{"formula": "crystalline Zr3WN4 on amorphous ZrO2", "xc": "r2SCAN", "remark": "a learned potential made the glass; this method failed its lab check", "Φ_m,eff [eV]": 3.519}
{"formula": "Ni3Ga on amorphous Al2O3", "xc": "r2SCAN", "remark": "a learned potential made the glass; this method failed a lab check: effective work function on HfO₂", "Φ_m,eff [eV]": 4.253}
{"formula": "film of largely disordered Zr3Lu on a-ZrO2, interfacial oxygen 7 nm⁻²", "xc": "r2SCAN", "remark": "a learned potential made the glass; this method failed its lab check", "Φ_m,eff [eV]": 3.343}
{"formula": "film of crystalline W3MoC4 on a-ZrO2", "xc": "r2SCAN", "remark": "a learned potential made the glass; this method failed its lab check", "Φ_m,eff [eV]": 4.222}
{"formula": "film of Pt3Ir on a-HfSiO4", "xc": "r2SCAN", "remark": "a learned potential made the glass; this method failed a lab check: effective work function on HfO₂", "Φ_m,eff [eV]": 5.366}
{"formula": "film of crystalline Zr3Mg on a-Al2O3", "xc": "r2SCAN", "remark": "a learned potential made the glass; this method failed its lab check", "Φ_m,eff [eV]": 3.677}
{"formula": "film of crystalline Mo3Nb on a-HfO2, interfacial oxygen 2 nm⁻²", "xc": "r2SCAN", "remark": "a learned potential made the glass; this method failed its lab check", "Φ_m,eff [eV]": 4.093}
{"formula": "film of largely disordered CdNi on a-Al2O3, interfacial oxygen 2 nm⁻²", "xc": "r2SCAN", "remark": "a learned potential made the glass; this method failed its lab check", "Φ_m,eff [eV]": 4.509}
{"formula": "film of BeSi on a-ZrO2", "xc": "r2SCAN", "remark": "a learned potential made the glass; this method failed a lab check: effective work function on HfO₂", "Φ_m,eff [eV]": 3.672}
{"formula": "film of crystalline Cu3Ni on a-Al2O3, interfacial oxygen 7 nm⁻²", "xc": "r2SCAN", "remark": "a learned potential made the glass; this method failed its lab check", "Φ_m,eff [eV]": 6.461}
{"formula": "film of AgPt on a-HfO2", "xc": "r2SCAN", "remark": "a learned potential made the glass; this method failed a lab check: effective work function on HfO₂", "Φ_m,eff [eV]": 4.416}
{"formula": "film of crystalline Ti3AlC4 on a-ZrO2, interfacial oxygen 4.5 nm⁻²", "xc": "r2SCAN", "remark": "a learned potential made the glass; this method failed its lab check", "Φ_m,eff [eV]": 3.770}